Calculated properties

Calculations on a Fe_Ga center in hexagonal Mn3Ga (substitution level 1/6) with AM05 (remark: not the ground state) yield a density of states within about 0.4 eV of the Fermi energy of 1.139 states/eV per atom, a spin polarisation near the Fermi level of -18.11 %, a total spin moment ms of the cell of 62.11 μ_B and a largest local magnetic moment (spin contribution) of 3.253 μ_B.

Calculations on an Ir_Pt center (site 1 of 3) in Fe2Co3Pt5 (space group P4/mmm) (10% Ir doping) with GGA-PBEsol yield a density of states within about 0.4 eV of the Fermi energy of 1.114 states/eV per atom, a spin polarisation near the Fermi level of -37.18 %, a total spin moment ms of the cell of 26.47 μ_B and a largest local magnetic moment (spin contribution) of 2.905 μ_B.

Calculations on a neutral V_Sb center in Ba5Ga2Sb (space group Fmmm) (simulation box of 32 atoms) with r2SCAN meta-GGA yield a density of states within about 0.4 eV of the Fermi energy of 0.918 states/eV per atom.

Calculations on ZrTi7C4 (space group Pm) with DFT-LDA yield a density of states within about 0.4 eV of the Fermi energy of 0.650 states/eV per atom.

With r2SCAN+rVV10, we obtain for Ti2MoN3 (space group P4/mmm) a density of states within about 0.4 eV of the Fermi energy of 0.689 states/eV per atom.

With GGA-PBEsol, we obtain for a neutral V_Ti center (14-fold site) in Ti6NiAl2 (space group P-62m) (simulation box of 27 atoms) a density of states within about 0.4 eV of the Fermi energy of 1.200 states/eV per atom.

With HSE06 hybrid DFT, we obtain for SrPd2Bi (space group Pmmn) a density of states within about 0.4 eV of the Fermi energy of 0.388 states/eV per atom.

With vdW-DF3-opt1, we obtain for a Pb_Ge center in Hf2Ge (space group I4/mcm) (substitution level 1/8) a density of states within about 0.4 eV of the Fermi energy of 0.465 states/eV per atom.

With DFT-LDA, we obtain for a neutral Si_i center in Y8Si3PTe4 (space group R-3m) (simulation box of 32 atoms) a density of states within about 0.4 eV of the Fermi energy of 0.305 states/eV per atom.

Calculations on La substituting for Ba (next to 3 O) in Ba6IrO2 (space group C2/m) (1 in 18) with MGGAC yield a density of states within about 0.4 eV of the Fermi energy of 0.687 states/eV per atom.

With GGA-PBEsol, we obtain for a neutral V_Nb center in YNb2Pd9 (space group P4/mmm) (simulation box of 24 atoms) a density of states within about 0.4 eV of the Fermi energy of 0.422 states/eV per atom.

Calculations on a Cd_In center in InB4P5 (space group Imm2) (substitution level 1/5) with r2SCAN meta-GGA yield a density of states within about 0.4 eV of the Fermi energy of 0.085 states/eV per atom.